With PBE, we obtain for MgZnO2 (R-3m) (+0.75% biaxial strain in the (0001) plane) an electron effective mass of 0.26 electron masses. Calculations on SnO2 (C2/c) with r²SCAN yield an electron effective mass of 0.30 electron masses. Experiment gives SnO2 (P42/mnm) an electron mass of 0.3 m_e (density-of-states). Calculations on SnSi6C7 (R3m, No. 160) (-2.25% strain applied along the [0001] axis) with GFN1-xTB (tight binding) yield an electron effective mass of 0.60 electron masses. Calculations on AlB3N4 (P-6m2, No. 187) (at a pressure of 2 GPa) with r²SCAN+D3(BJ) yield an electron effective mass of 0.64 electron masses. With PBE, we obtain for ordered GaP0.25As0.75 (R3m, No. 160) (-3% strain applied along the [0001] axis) an electron effective mass of 0.05 electron masses. Measurements on GaP0.25As0.75 (alloy, F-43m) find an electron mass of 0.15 m_e (5.7e+18 carriers per cm³, 300 K, n-type, reflectivity and Faraday rotation). With PBE, we obtain for ordered ZnGe0.5Si0.5N2 (Pc, No. 7) (-1.5% strain applied along the [001] axis) an electron effective mass of 0.25 electron masses. With LDA, we obtain for ordered Sn0.25Ge0.25Si0.5O2 (C2, No. 5) (-2.4% isotropic strain within the (100) plane) an electron effective mass of 0.51 electron masses. Calculations on PtSr2TeO6 (I4/m, No. 87) with PBE (remark: doubtful: the gap is so narrow that the bands may be inverted) yield an electron effective mass of 0.26 electron masses.